Task: estimate the DFT-HSE06 result for the Vac_{S}–O_{S} complex in 2H-molybdenum(IV) sulfide (2H polytype, lattice parameters from experiment, C3v defect in the 0 charge state).
Answer: mean O–Mo distance (defect O to 3 Mo neighbours) 2.030 Å